Computed values

With HSE06+D3, we obtain for a sheet of Al2Si2P3Br3 (P31m) (4 layers) a calculated direct gap Eg,dir of 2.562 eV.
Calculations on tetragonal YSc2GaC (P4/mmm) with PET-OMAD-S (machine-learned potential) yield a Hill-averaged shear modulus GH of 75.86 GPa, a Hill-averaged Young's modulus of 177.2 GPa, an elastic stiffness coefficient c11 of 208.9 GPa, an elastic stiffness coefficient c12 of 46.43 GPa, an elastic stiffness coefficient c13 of 19.68 GPa and an elastic stiffness coefficient c33 of 212.7 GPa.
Calculations on Mo substituting for Zn in Cu2ZnSnS4 (I-42m) (1 in 5) with DFT (r2SCAN) yield a substitution energy of 2.32 eV.
With hybrid DFT (HSE06), we obtain for V_N^{×} in NbO-type molybdenum mononitride (24-atom cell, Mo-rich growth conditions) (remark: doubtful: it includes the strain energy of another functional's geometry) a ΔEf of 1.94 eV.
With DFT (r2SCAN), we obtain for Nb_Ti (site 3 of 3) in rhombohedral CrTi3TaC5 (R3m) (1 of 12 replaced) an a of 3.088 angstrom, a unit-cell parameter c of 37.08 angstrom, a mean dopant-site bond length (CN = 6) of 2.195 angstrom and an atomic volume change ΔΩ/Ω0 of 0.683 %.
With SCAN+rVV10, we obtain for a (001) slab of cubic SrPdSi (P2_13) (9.7-Å-thick slab) (remark: doubtful: it includes the strain energy of another functional's geometry) a γ_surf of 1.28 J/m².
Calculations on a (001) slab of cubic lutetium dodecaboride (Fm-3m) (3.7-Å-thick slab) with PET-OMat-S (machine-learned potential) yield a γ_surf of 3.28 J/m².
With DFT (PBEsol), we obtain for the (010) surface of Pt3Ni2Al (Cmmm) (11.6 Å film) an average nearest-neighbor distance of 2.573 angstrom, a distance between the top and bottom atomic planes of the slab of 9.623 angstrom and a shortest interatomic distance of 2.551 angstrom.
Measurements on BaO (Fm-3m) find a bulk modulus of 74.06 GPa (298 K, isothermal). With DFT-LDA, we obtain for rock salt barium oxide a bulk modulus of 86 GPa.
With HSE03, we obtain for Ti3WAl2C2 (P3m1) a DOS near EF (about ±0.2 eV) of 0.276 states/eV per atom.
Calculations on V_Au^{×} (site 1 of 4) in triclinic Pd2Au8Al (P-1) (calculated in a cell of 33 atoms) with DFT (r2SCAN) yield a mean outward relaxation of the nearest neighbours around the defect of -0.065 angstrom and a maximum change in position of a host atom of 0.148 angstrom.
With DFT-LDA, we obtain for V_Ca^{×} (next to 6 Ca, 2 Sn and 6 Zn) in orthorhombic Ca6Zn5Sn (Immm) (24 atoms per supercell, pure elements as reference) (remark: doubtful: it includes the strain energy of another functional's geometry) a ΔEf of 1.93 eV.